formula  system  theory  remark  result
vapor-phase conversion of Ru(CH2CHCHCH2)(CO)2 into RuH(CH2CHCHCH2)(SiHCl2)(CO)2 via SiH2Cl2 oxidative addition  -  transition-state theory with Eckart tunneling on r2SCAN-D4//ωB97X-D3(BJ)  the same calculation in ωB97M-V missed its lab check on rates; a far lower saddle may exist; may be far slower at low pressure  log10 of the rate constant in cm³ molecule⁻¹ s⁻¹ (100 °C, high-pressure limit) -19.3; log10 of the rate constant in cm³ molecule⁻¹ s⁻¹ (200 °C, high-pressure limit) -18.4; log10 of the rate constant in cm³ molecule⁻¹ s⁻¹ (300 °C, high-pressure limit) -17.8; log10 of the rate constant in cm³ molecule⁻¹ s⁻¹ (400 °C, high-pressure limit) -17.3
gas-phase reaction HfI4 + SiF(OSiH3)3 → HfFI3 + SiI(OSiH3)3  second reactant: a molecular model of a fluoride; surface modeled: silica  transition-state theory with Eckart tunneling on r2SCAN-D4//ωB97X-D3(BJ)  not checked against measurements; another of the model's groups binds in the highest saddle, which may lie too low  log10 of the rate constant in cm³ molecule⁻¹ s⁻¹ (100 °C, high-pressure limit) -26.1; log10 of the rate constant in cm³ molecule⁻¹ s⁻¹ (200 °C, high-pressure limit) -24.1; log10 of the rate constant in cm³ molecule⁻¹ s⁻¹ (300 °C, high-pressure limit) -22.7; log10 of the rate constant in cm³ molecule⁻¹ s⁻¹ (400 °C, high-pressure limit) -21.7
gas-phase metathesis of Ga(CH3)3 with SiH3N(CH3)2 to form Ga(N(CH3)2)(CH3)2 and SiH3CH3  -  transition-state theory with Eckart tunneling on r2SCAN-D4//ωB97X-D3(BJ)  not checked against measurements  log10 of the rate constant in cm³ molecule⁻¹ s⁻¹ (100 °C, high-pressure limit) -23.1; log10 of the rate constant in cm³ molecule⁻¹ s⁻¹ (200 °C, high-pressure limit) -21.7; log10 of the rate constant in cm³ molecule⁻¹ s⁻¹ (300 °C, high-pressure limit) -20.6; log10 of the rate constant in cm³ molecule⁻¹ s⁻¹ (400 °C, high-pressure limit) -19.9
the gas-phase reaction Si(CH3)3(OCH3) + cyclo[NHSiH2NHSiH2] → Si(CH3)3(NHSiH2NHSiH2OCH3)  second reactant: a molecular model of a silazane ring of two Si; surface modeled: silicon nitride  transition-state theory with Eckart tunneling on PW6B95-D3(BJ)//ωB97X-D3(BJ)  not checked against measurements; a structure keeps a stray imaginary mode  log10 of the rate constant in cm³ molecule⁻¹ s⁻¹ (100 °C, high-pressure limit) -23.7; log10 of the rate constant in cm³ molecule⁻¹ s⁻¹ (200 °C, high-pressure limit) -22.3; log10 of the rate constant in cm³ molecule⁻¹ s⁻¹ (300 °C, high-pressure limit) -21.4; log10 of the rate constant in cm³ molecule⁻¹ s⁻¹ (400 °C, high-pressure limit) -20.7
the gas-phase addition MoOF4 + CH3OH → Mo(CH3O)(OH)F4  -  transition-state theory with Eckart tunneling on r2SCAN-D4//ωB97X-D3(BJ) (ωB97X-V for some structures)  not checked against measurements; may be far slower at low pressure  log10 of the rate constant in cm³ molecule⁻¹ s⁻¹ (100 °C, high-pressure limit) -21.5; log10 of the rate constant in cm³ molecule⁻¹ s⁻¹ (200 °C, high-pressure limit) -20.0; log10 of the rate constant in cm³ molecule⁻¹ s⁻¹ (300 °C, high-pressure limit) -19.0; log10 of the rate constant in cm³ molecule⁻¹ s⁻¹ (400 °C, high-pressure limit) -18.3
the gas-phase protolysis NiCp2 + HCOOH → Ni(HCOO)Cp + CpH  -  transition-state theory with Eckart tunneling on PBE0-D3(BJ)//ωB97X-D3(BJ)  the same calculation in ωB97M-V missed its lab check on rates  log10 of the rate constant in cm³ molecule⁻¹ s⁻¹ (100 °C, high-pressure limit) -21.3; log10 of the rate constant in cm³ molecule⁻¹ s⁻¹ (200 °C, high-pressure limit) -19.8; log10 of the rate constant in cm³ molecule⁻¹ s⁻¹ (300 °C, high-pressure limit) -18.7; log10 of the rate constant in cm³ molecule⁻¹ s⁻¹ (400 °C, high-pressure limit) -18.0
gas-phase reaction Hf(CH3O)3Cp + SiF(OH)(OSiH3)2 → Hf(OSiF(OSiH3)2)(CH3O)2Cp + CH3OH  second reactant: a molecular model of a silanol beside a fluoride; surface modeled: silica  transition-state theory with Eckart tunneling on PBE0-D3(BJ)//ωB97X-D3(BJ)  not checked against measurements; overstated, as the saddle lies below the reactants  log10 of the rate constant in cm³ molecule⁻¹ s⁻¹ (100 °C, high-pressure limit) -13.2; log10 of the rate constant in cm³ molecule⁻¹ s⁻¹ (200 °C, high-pressure limit) -14.4; log10 of the rate constant in cm³ molecule⁻¹ s⁻¹ (300 °C, high-pressure limit) -15.1; log10 of the rate constant in cm³ molecule⁻¹ s⁻¹ (400 °C, high-pressure limit) -15.5
insertion reaction SiH3N(CH3)2 + SiCl2 → CH3N(CH3)SiH2SiHCl2 in the gas phase  -  transition-state theory with Eckart tunneling on PBE0-D3(BJ)//ωB97X-D3(BJ)  the same calculation in ωB97M-V missed its lab check on rates; may be far slower at low pressure  log10 of the rate constant in cm³ molecule⁻¹ s⁻¹ (100 °C, high-pressure limit) -16.7; log10 of the rate constant in cm³ molecule⁻¹ s⁻¹ (200 °C, high-pressure limit) -16.4; log10 of the rate constant in cm³ molecule⁻¹ s⁻¹ (300 °C, high-pressure limit) -16.2; log10 of the rate constant in cm³ molecule⁻¹ s⁻¹ (400 °C, high-pressure limit) -16.0
gas-phase reaction MoF6 + SiH(NH2)3 → MoHF5 + SiF(NH2)3  second reactant: a molecular model of a hydride on nitride; surface modeled: silicon nitride  transition-state theory with Eckart tunneling on r2SCAN-D4//ωB97X-D3(BJ)  not checked against measurements  log10 of the rate constant in cm³ molecule⁻¹ s⁻¹ (100 °C, high-pressure limit) -18.1; log10 of the rate constant in cm³ molecule⁻¹ s⁻¹ (200 °C, high-pressure limit) -17.4; log10 of the rate constant in cm³ molecule⁻¹ s⁻¹ (300 °C, high-pressure limit) -16.9; log10 of the rate constant in cm³ molecule⁻¹ s⁻¹ (400 °C, high-pressure limit) -16.5
metathesis reaction Al(C2H5)3 + AlH3 → AlH(C2H5)2 + AlH2(C2H5) in the gas phase  -  transition-state theory with Eckart tunneling on ωB97M-V//ωB97X-D3(BJ)  not checked against measurements; in ωB97M-V at 300 °C it's limited by collisions, so only an upper bound; overstated, as the saddle lies below the reactants; the pair may be trapped as a complex  log10 of the rate constant in cm³ molecule⁻¹ s⁻¹ (100 °C, high-pressure limit) -9.4; log10 of the rate constant in cm³ molecule⁻¹ s⁻¹ (200 °C, high-pressure limit) -9.3; log10 of the rate constant in cm³ molecule⁻¹ s⁻¹ (300 °C, high-pressure limit) -9.4; log10 of the rate constant in cm³ molecule⁻¹ s⁻¹ (400 °C, high-pressure limit) -9.6
vapor-phase conversion of Mo(CO)5 into Mo(SiH2Cl)Cl(CO)5 via SiH2Cl2 oxidative addition  -  transition-state theory with Eckart tunneling on PW6B95-D3(BJ)//ωB97X-D3(BJ)  the same calculation in ωB97M-V missed its lab check on rates; may be far slower at low pressure  log10 of the rate constant in cm³ molecule⁻¹ s⁻¹ (100 °C, high-pressure limit) -16.8; log10 of the rate constant in cm³ molecule⁻¹ s⁻¹ (200 °C, high-pressure limit) -16.5; log10 of the rate constant in cm³ molecule⁻¹ s⁻¹ (300 °C, high-pressure limit) -16.2; log10 of the rate constant in cm³ molecule⁻¹ s⁻¹ (400 °C, high-pressure limit) -16.0
the gas-phase addition WOF4 + SiH2Cl2 → W(SiH2ClO)ClF4  -  transition-state theory with Eckart tunneling on ωB97M-V//ωB97X-D3(BJ)  not checked against measurements; may be far slower at low pressure  log10 of the rate constant in cm³ molecule⁻¹ s⁻¹ (100 °C, high-pressure limit) -26.2; log10 of the rate constant in cm³ molecule⁻¹ s⁻¹ (200 °C, high-pressure limit) -23.8; log10 of the rate constant in cm³ molecule⁻¹ s⁻¹ (300 °C, high-pressure limit) -22.2; log10 of the rate constant in cm³ molecule⁻¹ s⁻¹ (400 °C, high-pressure limit) -21.1
the gas-phase protolysis Cu(Me-amd) + N2H4 → Cu(NH2NH) + HMe-amd  HMe-amd: N,N'-dimethylacetamidine, Me-amd: N,N'-dimethylacetamidinate  transition-state theory with Eckart tunneling on PBE0-D3(BJ)//ωB97X-D3(BJ)  the same calculation in ωB97M-V missed its lab check on rates; in ωB97M-V at 300 °C it's limited by the products' separation, so only an upper bound; overstated, as the saddle lies below the reactants; the pair may be trapped as a complex  log10 of the rate constant in cm³ molecule⁻¹ s⁻¹ (100 °C, high-pressure limit) -17.1; log10 of the rate constant in cm³ molecule⁻¹ s⁻¹ (200 °C, high-pressure limit) -15.2; log10 of the rate constant in cm³ molecule⁻¹ s⁻¹ (300 °C, high-pressure limit) -13.9; log10 of the rate constant in cm³ molecule⁻¹ s⁻¹ (400 °C, high-pressure limit) -13.0
gas-phase reaction SiH(CH3)3 + N2H4 → SiH(CH3)2(NHNH2) + CH4  -  transition-state theory with Eckart tunneling on r2SCAN-D4//ωB97X-D3(BJ)  the same calculation in ωB97M-V missed its lab check on rates  log10 of the rate constant in cm³ molecule⁻¹ s⁻¹ (100 °C, high-pressure limit) -38.7; log10 of the rate constant in cm³ molecule⁻¹ s⁻¹ (200 °C, high-pressure limit) -33.5; log10 of the rate constant in cm³ molecule⁻¹ s⁻¹ (300 °C, high-pressure limit) -30.1; log10 of the rate constant in cm³ molecule⁻¹ s⁻¹ (400 °C, high-pressure limit) -27.6
the gas-phase ligand exchange WF6 + SiH2Cl2 → WClF5 + SiH2ClF  -  transition-state theory with Eckart tunneling on CCSD(T)//ωB97X-D3(BJ)  not checked against measurements; its basis overbinds saddles with such heavy atoms, so the barrier is probably too low  log10 of the rate constant in cm³ molecule⁻¹ s⁻¹ (100 °C, high-pressure limit) -32.1; log10 of the rate constant in cm³ molecule⁻¹ s⁻¹ (200 °C, high-pressure limit) -28.4; log10 of the rate constant in cm³ molecule⁻¹ s⁻¹ (300 °C, high-pressure limit) -26.0; log10 of the rate constant in cm³ molecule⁻¹ s⁻¹ (400 °C, high-pressure limit) -24.3
gas-phase reaction CoCp(CO)2 + SiCl(OSiH3)3 → CoCl(CO)2 + Si(OSiH3)3(cyclo[CHCHCHCHCH])  second reactant: a molecular model of a chloride; surface modeled: silica  transition-state theory with Eckart tunneling on PBE0-D3(BJ)//ωB97X-D3(BJ)  not checked against measurements; needs a change of spin, so may be far slower  log10 of the rate constant in cm³ molecule⁻¹ s⁻¹ (100 °C, triplet path, high-pressure limit) -36.6; log10 of the rate constant in cm³ molecule⁻¹ s⁻¹ (200 °C, triplet path, high-pressure limit) -32.3; log10 of the rate constant in cm³ molecule⁻¹ s⁻¹ (300 °C, triplet path, high-pressure limit) -29.5; log10 of the rate constant in cm³ molecule⁻¹ s⁻¹ (400 °C, triplet path, high-pressure limit) -27.4